| Formula | Space group | Case | Functional | Remark | Result |
|---|---|---|---|---|---|
| aminated monoclinic HfO2(001) with 3.8 bridging NH2 and 3.8 bridging OH per square nanometre | - | band of the antisymmetric Hf-O stretch of OH bonded to two Hf (4 modes per cell), cell area 1.1 nm² | r²SCAN+rVV10 | not checked against measurements; less sure, as it couples to atoms that were held | infrared intensity per cell for polarization perpendicular to the surface 4.2 km/mol |
| 4H-SiC | P6_3mc | H_{i}–O_{C} center, cubic-like C lattice site (k), N↑ − N↓ = 1 at charge 0 and 0 at charge -1 (moments in μB), local-minimum but not lowest-energy structure at charge 0 | HISS | one vibration describes it poorly; from an extrapolated curve; such barriers missed their lab check, and real ones can be far lower | Marcus electron-capture barrier, q = 0 0.27 eV; activation barrier for capture of a hole at charge -1, Marcus model 0.57 eV |
| hexagonal BN | - | H_{i}–Be_{B} center, at the measured lattice, charge 0, Cs symmetry, atom: the defect's H, with 1 N as neighbours | r2SCAN meta-GGA | - | largest wavenumber from the one-atom partial Hessian (rest of the lattice frozen) 3199 cm-1; ν̃_E (intermediate-stiffness axis, all other atoms fixed) 1073 cm-1; lowest vibrational wavenumber from the single-atom partial Hessian (all other atoms frozen) 862 cm-1 |
| short-circuited TiN(111)/HfO2(001)/TiN(111) capacitor with a polar Pca2_1 film and Ti-terminated electrodes | - | 8 cation planes thick, rock-salt TiN strained to fit the film, abrupt single-domain model, polarization counted from cubic fluorite, with 1/2 O removed and 1/2 F added for each outermost cation at its top interface, polarized toward the top interface | LDA on r²SCAN+rVV10 geometries | the same calculation in HSE06 missed its lab check | electron barrier height for polarization directed away from the interface 0.87 eV; n-type SBH (polarization into the interface) 0.79 eV; hole Schottky barrier height with polarization pointing away from the interface 3.42 eV; hole Schottky barrier height with polarization pointing toward the interface 3.50 eV |
| cubic diamond (C) | - | H_{i}–S_{C} center, spin state with total moment 0 μB for defect charge +1 and 1 μB for defect charge 0 | r2SCAN meta-GGA | the carrier changes its orbital on the way; from an extrapolated curve; such barriers missed their lab check, and real ones can be far lower | ΔEb for electron capture, q = +1 (classical, from potential energy curves along the configuration coordinate) 0.36 eV |
| near-interface O vacancy in a-SiO2/β-Ga2O3(-201) | - | 1.7 Å from interface 1 on the β-Ga2O3 side, 3-fold Ga-coordinated site | r2SCAN meta-GGA | one site in one model; a metastable level in HSE06; the same calculation in HSE06 missed its lab check | (+1/0) charge transition level above the VBM of β-Ga2O3 1.98 eV |
| SiO2(101) surface (α-cristobalite) bearing 4.9 OH/nm² as single silanols | - | reaction O-VO(OiPr)2* → O-VO(OH)(OiPr)* + MeCH=CH2 (alkene elimination; following O-H* + VO(OiPr)3 → O-VO(OiPr)2* + iPrOH; the grafted V is bonded to one O of the surface), 1.63 nm² surface cell | HSE06-D3(BJ)//r²SCAN+rVV10 | not checked against measurements | energy of reaction to the separated products 1.28 eV; reaction energy to the separated products at the best site found 1.03 eV; E_rxn, adsorbed final state, no desorption 0.75 eV; energy of desorption of the gaseous product 0.53 eV |
| reactant complex of the gas-phase oxidative addition Ru(Me-amd)2(CO) + HI → RuH(Me-amd)2I(CO) | - | singlet; Me-amd: N,N'-dimethylacetamidinate | ωB97M-V//ωB97X-D3(BJ) | not checked against measurements | enthalpy relative to the separated reactants at 298 K -52.1 kJ mol⁻¹ |
| O at an interstitial site in amorphous In-Ga-Zn oxide (In:Ga:Zn = 3:1:1 at. ratio) | - | mean over 3 sites with 2 In + 1 Ga + 1 Zn around the defect's anion | HSE06 hybrid DFT | a learned potential made the glass; not checked against measurements; it may sooner change its charge at most sites; a lower hop is often missed | lowest single-hop barrier (charge -2, the spare oxide ion moves on) 0.66 eV |
| pristine copper (111) substrate | - | Cl atom (bonded to 3 Cu of the surface; one of 2 alike) of the adsorbed product of the step SiH2Cl* → SiH2* + Cl* (earlier: SiH2Cl2 dissociates at its bond to Cl), surface concentration Γ = 1.14 nm⁻² | r²SCAN ΔSCF on r²SCAN+rVV10 geometries | not checked against measurements; the product may have lower forms | Cl 2p3/2 binding energy shift relative to Cl bonded to Si in gas-phase SiH2Cl2 (work function of the adsorbate-free surface added) -3.36 eV; Cl 2p3/2 BE shift, initial-state part (adsorbate-free surface WF added, reference: Cl bonded to Si in gas-phase SiH2Cl2) 0.06 eV; Cl 2p3/2 BE shift due to final-state effects, referenced to Cl bound to Si in SiH2Cl2 vapor (WF of the adsorbate-free surface added to the BE) -3.42 eV |
| Pt on Si's site with added H near the interface of SiO2 on Si0.75Ge0.25(001) strained to Si | - | Si0.75Ge0.25 side of interface 1, d = 3.4 Å | r2SCAN meta-GGA | one site in one model; not checked against measurements | H binding energy (positive if bound) relative to interstitial H 8.3 Å into Si0.75Ge0.25, Fermi level at the Si0.75Ge0.25 VBM 1.26 eV; Eb (positive = bound) vs. H_i at 8.3 Å depth in Si0.75Ge0.25, EF = (EV + EC)/2 of Si0.75Ge0.25 1.68 eV; H trapping energy relative to the H interstitial 8.3 Å into Si0.75Ge0.25 (positive = bound), EF = EC of Si0.75Ge0.25 1.49 eV |
| α-Ga2O3 (R-3c) with Cl on 4.17% of the O sites (2.6×10²¹ cm⁻³) | - | periodic array of neutral dopants, at the undoped r2SCAN lattice, no spin-orbit coupling | HSE06 on r²SCAN geometries | this method missed its lab check | optical effective mass for E ∥ c (pure host, rigid bands, equal electron count) 0.538 m₀; conductivity effective mass perpendicular to c (pristine host, rigid-band model, same electron density) 0.501 m₀ |
| pyridine adsorbed on amorphous Ta2O5 with 4.7 OH per nm² | - | molecularly adsorbed at 0.79 per nm² | r²SCAN+rVV10 | not checked against measurements; distant slab atoms move, so it may depend on the cell's size; one small patch, and a learned potential made the glass; the surface is metastable, as it has a lower form | binding energy to the surface (negative if bound) -1.49 eV |
| zincblende GaAs | - | V_{Ga}–B_{Ga} center, charge -1, spin 1, about Cs symmetry, nucleus: As with 1 B at 2.12 Å and 2 Ga at 2.50 Å, with the most spin | DD-PBE0 on HSE06 geometries | - | arsenic-75 quadrupolar coupling constant CQ 32.3 MHz; local spin population from Voronoi analysis 0.348 electrons |
| K on Ta's site in amorphous Ta50Si20N30 | - | mean over sites | PBEsol on r²SCAN geometries | not checked against measurements; a learned potential made the glass; some hops end in hardly any well; only 1 site gave a value; sites were chosen for an easy hop of the host's atom | Em (hop into adjacent Ta vacancy) 0.94 eV; difference in vacancy-mediated diffusion activation energy from Ta self-diffusion, taken as barrier difference less vacancy binding energy -1.88 eV |
| Ge,Sn-codoped polar orthorhombic ZrO2 (Pca2₁) with 3.12% Ge and 3.12% Sn on the cation sites | - | fully relaxed, one Zr30GeSnO64 special quasirandom structure (SQS), single-domain, x_1 along the long axis and x_3 along P, with P referenced to fluorite | HSE06 hybrid DFT | not checked against measurements | e33 -1.74 C/m²; e31 -2.72 C/m²; e32 -2.02 C/m²; e15 -0.47 C/m²; e24 0.77 C/m² |
| glassy ZrO2 | - | reaction Zr-O + CH3OH → Zr-OCH3 + H-O of one molecule with one Zr-O bond, single 2.02 Å bond picked for low TS energy, attacked Zr 6-fold coordinated by O, leaving O 3-fold coordinated by Zr with its other bonds at 130° and 132° to this one | r²SCAN on r²SCAN+rVV10 geometries | barely checked against measurements; a learned potential made the glass; other bonds change too; probably about 0.2 eV too low, to judge by coupled cluster on molecules; the search is unsure in glasses with a metal; the attacked bond doesn't fully break | ETS (vs. free gas + empty glass) 1.59 eV; reaction barrier measured from the molecule's most stable state beside the bond 0.73 eV |
| the gas-phase dissociative electron attachment e⁻ + BCl2(OSiMe3) → BCl2 + OSiMe3⁻ | - | - | CCSD(T)//ωB97X-D3(BJ) | not checked against measurements | thermochemical reaction threshold ΔE(0 K) 3.51 eV |
| ordered ZnSe0.25S0.75 | P-43m | point defect N_{Se}, ordered phase of the alloy | DD-RSH-CAM | a lower state may be missing; a further charge may be stable; this method missed its lab check | minimum stable charge q_min -1 e |
| amorphous indium gallium zinc oxide with an atomic ratio of In:Ga:Zn = 1:4:1 | - | In atom (bonded to 5 O; to 6 O without the defect; 3.79 Å from the defect) at an O vacancy (charge +2; the missing O was bonded to 2 Ga and 2 Zn; nearest metals Ga at 2.0 Å, Zn at 2.4 Å, Ga at 2.8 Å, Zn at 2.9 Å and Zn at 3.3 Å) | r2SCAN meta-GGA | such values missed their lab check, which had only other elements; a learned potential made the glass; the sign means little, as η is near 1 | ¹¹⁵In NQCC (C_Q) 174 MHz; EFG tensor asymmetry 0.90 |
| the reaction RuOF4* → RuOF3* + F* on Ru(0001) precovered with 11.8 Si per nm² | - | 1.02 nm² cell | harmonic transition-state theory on optB88-vdW//rev-vdW-DF2 | the same calculation in rev-vdW-DF2 missed its lab check on clean surfaces' barriers; the surface itself rearranges; an adsorbed state may be short-lived; it may split as it lands; the layer has a lower arrangement that the search missed; may be too fast, as any rise to the separated fragments isn't counted; further bonds break past the saddle | lg(k_fwd/s⁻¹) at 200 °C 12.6; lg(k_fwd/s⁻¹) at 300 °C 12.7; lg(k_fwd/s⁻¹) at 400 °C 12.8 |
| rutile TiO2 | - | point defect Ni_{Ti}, +1 charge state, S = 1/2, symmetry close to C1 | DD-PBE0 on HSE06 geometries | this charge is never the stable one; the ground state is unsure | summed spin population Σρ(Ni) 0.01 electrons; summed spin population Σρ(O) 1.05 electrons; summed spin population Σρ(Ti) -0.05 electrons |
| ordered Hf0.5Zr0.5O2 | Pc | H_{i}–W_{Hf} center, total magnetization (μB): 1 for q = +2, 2 for q = +1, metastable minimum for q = +2 | HSE06 hybrid DFT | the pair isn't bound at some charges; the host also self-traps holes; such values missed their lab check | emission FWHM at 0 K for hole capture in charge state +1 0.55 eV |
| bixbyite In2O3 | Ia-3 | Se on O's site, net spin 1 μB at charge +5 and 0 μB at charge +4 | r2SCAN meta-GGA | it has rearranged away from the named sites; one charge is never the lowest (negative U); an unsure charge correction; one charge would lose its carrier to a band; such energies were too low in their lab check | vertical emission energy for radiative capture of an electron by the defect in charge state +5 1.33 eV |
| non-crystalline In-Ga oxide of metal composition In:Ga = 2:1 | - | In atom (with a share of the trapped electrons; neighbours O at 2.14, 2.20, 2.20 and 2.25 Å; nearest metal In at 3.13 Å; 1.84 Å from the defect) at an O vacancy (charge 0; the missing O was bonded to 4 In; nearest metals In at 1.8 Å, In at 1.9 Å, In at 2.4 Å, In at 2.5 Å and Ga at 3.5 Å) | HSE06 ΔSCF on r²SCAN geometries | not checked against measurements; a learned potential made the glass | In 3d core-level binding energy shift relative to the In average in the defect-free film -0.50 eV |
| H at an interstitial site in amorphous In-Ga-Sn oxide (In:Ga:Sn = 1:1:1 at. ratio) | - | electron chemical potential at the CBM, 12 sampled sites that can bind excess electrons | HISS | a learned potential made the glass; not checked against measurements | fraction of sites with stable charge state +1 92 %; fraction of sites with stable charge state -1 8 % |
| a Si vacancy near the interface of SiO2 on 4H-SiC(1-100) | - | 3.8 Å into the 4H-SiC from interface 2, at a site bonded to 4 C | TASK | one site in one model; the same calculation in HSE06 missed its lab check | U_eff = E(q+1) + E(q−1) − 2E(q) at q = -2 0.54 eV; U_eff = E(q+1) + E(q−1) − 2E(q) at q = -3 0.48 eV |
| amorphous indium gallium zinc oxide with an atomic ratio of In:Ga:Zn = 3:1:2 | - | Zn atom (with a share of the trapped electrons; neighbours O at 1.92, 2.08 and 2.21 Å; nearest metal Ga at 2.47 Å; 2.64 Å from the defect) at interstitial H (charge -1; as a hydroxyl; nearest metals Ga at 2.3 Å, Zn at 2.6 Å, In at 2.7 Å, Ga at 2.8 Å and In at 2.8 Å) | r2SCAN meta-GGA | such values missed their lab check; a learned potential made the glass; it may ionize in a larger cell; metals trap two of the electrons, and in HSE06 such forms are almost never as stable as charge +1 | ⁶⁷Zn quadrupolar coupling constant C_Q 27.9 MHz; EFG tensor asymmetry 0.76 |
| NH2/NH-terminated β-Si3N4(0001) (6.0 NH2 nm⁻², 6.0 NH nm⁻²) | - | band of the antisymmetric deformation of CH3 bonded to N (4 modes per cell) at the reacting site after the step N-Hf(NH2)(NMe2)2* + NH3 → N-Hf(NH2)2(NMe2)* + HNMe2 (earlier: Hf(NMe2)4 binds at N-H and loses NMe2 as HNMe2, then NH3 replaces the grafted group's NMe2 with NH2, releasing HNMe2), cell area 1.5 nm² | r²SCAN+rVV10 | not checked against measurements; the product may have lower forms | infrared intensity per cell for polarization perpendicular to the surface 5.3 km/mol |
| Cl/Au(111) with 20.6 Cl atoms nm⁻² adsorbed on the originally clean surface | - | removal of one surface atom as AuCl2(g), 0.87 nm² surface cell | r²SCAN+rVV10 | not checked against measurements; a lower structure may exist; a rebuilt layer, which a real surface needn't reach; an upper bound | lowest-energy removal cost among the sites examined, any ligands taken off the surface 2.04 eV |
| NbI5 on the Si-terminated (10-12) surface of NbSi2 precovered with 9.8 H/nm² | - | surface cell area 1.53 nm² | RPBE//rev-vdW-DF2 | the same calculation in rev-vdW-DF2 missed its lab check on clean surfaces; the surface itself rearranges; the layer rearranges into a higher form than its reference, and a lower one may exist; an adsorbed state may be short-lived; it may split as it lands | ΔΔE_ads vs. clean surface (positive = weaker binding) 1.49 eV |
| diamond-cubic Ge | - | point defect Na_{Ge}, q = -3, Na relaxed into a vacancy–Na_i-like complex, phonon–electron scattering omitted, n_def = 1 × 10^20 cm^-3 | PBEsol (partly with r²SCAN force constants) + T-matrix and Boltzmann transport | the same calculation in r2SCAN missed its lab check on dopants that give free carriers; from a small supercell, whose images affect the defect strongly; the host's gap nearly or wholly closes in this functional; rough, as an atom is too loosely held to be harmonic; sensitive to a small gap between the defect's levels | mean inverse phonon lifetime at 0.5 THz from the defect mass difference alone 0.0064 ns⁻¹; mean inverse phonon lifetime at 1 THz from the defect mass difference alone 0.11 ns⁻¹; mean inverse phonon lifetime at 1.5 THz from the defect mass difference alone 0.76 ns⁻¹; mean inverse phonon lifetime at 2 THz from the defect mass difference alone 4.7 ns⁻¹; mean inverse phonon lifetime at 3 THz from the defect mass difference alone 23 ns⁻¹; mean inverse phonon lifetime at 4 THz from the defect mass difference alone 5.2 ns⁻¹ |